{"compound": "Si (silicon)", "system": "Li–Zn complex (Li_{i}–Zn_{Si}), charge 0, nearly C3v symmetry, atom: the defect's Li, with 1 Zn and 9 Si as neighbours", "method": "RPBE at r²SCAN's lattice", "Einstein frequency along the stiffest axis (all other atoms fixed, 64-site supercell, single k-point) [cm⁻¹]": 422}
{"compound": "AlN (aluminum nitride)", "system": "Be–B complex (Be_{Al}–B_{Al}), charge 0, C1 symmetry, atom: the defect's B, with 4 N as neighbours", "method": "DFT-r2SCAN", "highest single-atom vibrational wavenumber with all other atoms frozen [cm⁻¹]": 696, "ν̃_E (intermediate-stiffness axis, all other atoms fixed) [cm⁻¹]": 638, "ν̃_E (softest axis, all other atoms fixed) [cm⁻¹]": 559}
{"compound": "4H-silicon carbide", "system": "Mg–F complex (Mg_{Si}–F_{C}), 4H polytype, charge -1, Cs symmetry, atom: the defect's F, with 1 Si and 1 Mg as neighbours", "method": "DFT-r2SCAN", "highest single-atom vibrational wavenumber with all other atoms frozen [cm⁻¹]": 658, "ν̃_E (intermediate-stiffness axis, all other atoms fixed) [cm⁻¹]": 298, "ν̃_E (softest axis, all other atoms fixed) [cm⁻¹]": 226}
{"compound": "c-boron nitride", "system": "B interstitial, charge +3, Td symmetry, atom: the defect's B, with 4 N and 6 B as neighbours", "method": "HSE06 at r²SCAN's lattice", "highest single-atom vibrational wavenumber with all other atoms frozen [cm⁻¹]": 832}